{"compound": "beta-MgMoO₄", "system": "Ta substitutional on Mo (Ta_Mo) (site 2 of 2), 1 out of 4", "method": "r²SCAN", "substitution energy E_sub [eV]": -0.01}
{"compound": "HfMn4Al", "space_group": "F-43m", "system": "Zn substituting for Mn, 1 in 16", "method": "r²SCAN", "remark": "doubtful: the cells may be in different spin or electronic states, so their differences needn't come from the stated change", "substitution energy E_sub [eV]": -1.41}
{"compound": "L12 PdCu₃", "system": "Cr substitutional on Cu (Cr_Cu), 1 out of 24", "method": "PBEsol", "substitution energy E_sub [eV]": 0.76}
{"compound": "Ba₂TiRuO₆", "space_group": "P4/mmm, no. 123", "system": "P substitutional on O (P_O) (next to 2 Ru), 1 out of 18", "method": "TM", "remark": "doubtful: it includes the strain energy of another functional's geometry", "substitution energy E_sub [eV]": 4.53}
{"compound": "SrAg₂SnS₃Se", "space_group": "P1, no. 1", "system": "In substitutional on Sn (In_Sn), 1 out of 4", "method": "r²SCAN-L", "remark": "doubtful: it includes the strain energy of another functional's geometry", "substitution energy E_sub [eV]": -0.40}
{"compound": "CaMgAgGa", "space_group": "F-43m, no. 216", "system": "Au substitutional on Ag (Au_Ag), 1 out of 8", "method": "HSE06", "substitution energy E_sub [eV]": -0.75}
{"compound": "Ba₂Cu₄SnGe₃", "space_group": "C222, no. 21", "system": "Bi substitutional on Ge (Bi_Ge) (4-fold site), 1 out of 9", "method": "HSE06", "substitution energy E_sub [eV]": -0.26}
{"compound": "La₂Co₅B₄", "space_group": "Fmmm, no. 69", "system": "Ru substitutional on Co (Ru_Co) (site 1 of 3), 1 out of 15", "method": "HSE06", "substitution energy E_sub [eV]": -1.46}
{"compound": "Hf₂ZrTiN₄", "space_group": "P3m1, no. 156", "system": "S substitutional on N (S_N) (next to 6 Hf), 1 out of 16", "method": "MACE-MPA-0 (machine-learned potential)", "substitution energy E_sub [eV]": 2.40}
{"compound": "Ba₃YSb₃", "space_group": "C2/c, no. 15", "system": "Ca substitutional on Ba (Ca_Ba) (4-fold site), 1 out of 12", "method": "r²SCAN", "substitution energy E_sub [eV]": 0.41}
{"compound": "Ca₂Pt₂Sn", "space_group": "C2/m, no. 12", "system": "In substitutional on Sn (In_Sn), 1 out of 6", "method": "HSE06", "substitution energy E_sub [eV]": 0.25}
{"compound": "4H-ZnS", "space_group": "P6₃mc, no. 186", "system": "Te substitutional on S (Te_S) (site 1 of 2), 1 out of 16", "method": "MACE-MPA-0 (machine-learned potential)", "substitution energy E_sub [eV]": 1.23}
{"compound": "chalcopyrite CuGaTe2", "space_group": "I-42d", "system": "Sb substituting for Cu, 1 in 8", "method": "LDA", "remark": "doubtful: it includes the strain energy of another functional's geometry", "substitution energy E_sub [eV]": 2.92}
{"compound": "Ba₄Nb₂O₉", "space_group": "P6₃/m, no. 176", "system": "Sr substitutional on Ba (Sr_Ba) (site 3 of 3), 1 out of 8", "method": "r²SCAN+rVV10", "substitution energy E_sub [eV]": -0.10}
{"compound": "Hg₂SiTe₄", "space_group": "I-4, no. 82", "system": "Ga substitutional on Si (Ga_Si), 1 out of 5", "method": "PBEsol", "substitution energy E_sub [eV]": -0.16}
{"compound": "Ag₂In", "space_group": "P-6m2, no. 187", "system": "Zn substitutional on In (Zn_In) (site 1 of 3), 1 out of 16", "method": "PET-OMat-S (machine-learned potential)", "substitution energy E_sub [eV]": -0.10}
{"compound": "MgV₂O₄", "space_group": "I4₁/amd, no. 141", "system": "Bi substitutional on vanadium (Bi_V), 1 out of 8", "method": "HSE06", "substitution energy E_sub [eV]": 6.18}
{"compound": "Sc4BBi2", "space_group": "I4/mmm", "system": "Si substituting for Bi, 1 in 10", "method": "HSE06", "substitution energy E_sub [eV]": 0.34}
{"compound": "CaTi2O4-type MgAl₂O₄", "system": "Sb substitutional on Mg (Sb_Mg), 1 out of 10", "method": "PET-OMat-S (machine-learned potential)", "substitution energy E_sub [eV]": 6.53}
{"compound": "BaAg₃Sn", "space_group": "I4mm, no. 107", "system": "Cd substitutional on Ag (Cd_Ag) (5-fold site), 1 out of 15", "method": "rMS-RPBEl", "remark": "doubtful: it includes the strain energy of another functional's geometry", "substitution energy E_sub [eV]": -0.27}
{"compound": "Zn₈S₃Se₂Te₃", "space_group": "Pm, no. 6", "system": "Sb substitutional on Se (Sb_Se) (site 2 of 2), 1 out of 4", "method": "r²SCAN+rVV10", "substitution energy E_sub [eV]": 2.18}
{"compound": "SrSnO₃", "space_group": "Cmcm, no. 63", "system": "Si substitutional on Sn (Si_Sn), 1 out of 6", "method": "SevenNet-l3i5+D3(BJ) (machine-learned potential)", "substitution energy E_sub [eV]": -1.45}
{"compound": "Y₃Ni₂AuIn₃", "space_group": "P31m, no. 157", "system": "La substitutional on Y (La_Y), 1 out of 9", "method": "r²SCAN+SOC", "substitution energy E_sub [eV]": 0.18}
{"compound": "Pb₄SnS₃Se₂", "space_group": "Cm, no. 8", "system": "Cl substitutional on Se (Cl_Se) (next to 6 Pb), 1 out of 6", "method": "r²SCAN", "substitution energy E_sub [eV]": -0.17}